DFT results

GdYN2 (P-6m2), at p = 10 GPa | HSEsol | net magnetization: 1.75 μ_B/atom
Bi2Sb2S3Se3 (R3m) | r2SCAN+D3(BJ) | electron effective mass m*: 0.21 m₀
HfTa4C5 (R-3m), +1% biaxial strain in (0001), no Poisson relaxation | DFT-PBE | DOS near EF (about ±0.2 eV): 0.275 states/eV per atom
CuCdSn2O4 (Amm2) | MACE-MPA-0 (machine-learned potential) (remark: doubtful: it relaxed to a cell whose proportions differ from the given one's by over 8%) | formation energy per atom: -1.00 eV/atom
Na2Mn3TaO8 (R-3m) | DFT-PBEsol (remark: not the ground state) | DOS near EF (about ±0.4 eV): 0.447 states/eV per atom | spin polarization around the Fermi energy: 82.33 % | maximum atom-resolved spin moment: 3.280 μ_B
WPtNi (Imm2), +1.2% shear strain between [001] and [100] | SevenNet-0 (machine-learned potential) | energy relative to the unstrained structure: 0.141 meV/atom | σ_shear: 0.281 GPa
half-Heusler ScPtSb | DFT-PBEsol (remark: without LO-TO splitting) | top zone-centre optical mode: 229 cm-1
Th2Sb2SeS (P21/m), at p = 3 GPa | DFT (r2SCAN) | cell parameter a: 8.410 Å | b: 4.175 Å | c-axis length: 8.617 Å | ρ_calc: 8.984 g/cm^3 | average nearest-neighbour interatomic distance: 2.935 Å